DFT results

Task: estimate the DD-PBE0 on HSE06 geometries result for a Mg-for-Hf substitution adjacent to a C-for-O substitution (MgHf–CO) in baddeleyite-type HfO2 (charge -1, spin 1/2, on the O site with 3 Hf at a mean 2.08 Å, about C1 symmetry, nucleus: Hf with 6 O at 1.98 to 2.32 Å and 1 C at 2.47 Å, 2.47 Å from the atom with the most spin) (remark: this charge is never the stable one; the isotropic part lacks core polarization).
Answer: isotropic hyperfine coupling constant of ¹⁷⁷Hf 56.7 MHz and dipolar ¹⁷⁷Hf hyperfine coupling constant T (A∥ = a_iso + 2T) 4.69 MHz

Task: estimate the r2SCAN on HSE06 geometries result for W on Hf's site in HfZrO4 (Pc) (polar orthorhombic phase, Hf and Zr in alternate (001) planes, charge -1, spin 3/2, about C1 symmetry, nucleus: Hf with 7 O at 2.04 to 2.24 Å, 3.42 Å from the atom with the most spin) (remark: hardly checked against measurements for such a metal; the isotropic part lacks core polarization).
Answer: isotropic hyperfine coupling constant of ¹⁷⁷Hf 4.15 MHz and dipolar ¹⁷⁷Hf hyperfine coupling constant T (A∥ = a_iso + 2T) 0.17 MHz